DFT results

[ωB97X-D3(BJ)] gas-phase formation of GeH₃Cl and HCl from GeH₂Cl₂ and H₂ by protonolysis: R_Ge–Cl (reacting bond in reactant 1) = 2.14 Å, Mayer bond order of the reacting Ge-Cl bond in the first reactant = 1.05, atomic charge of Ge in the first reactant from Hirshfeld population analysis = 0.38 e, d(H–H) of the reacting bond in the second reactant = 0.76 Å, Mayer bond order for the H-H bond of the second reactant that undergoes reaction = 1.00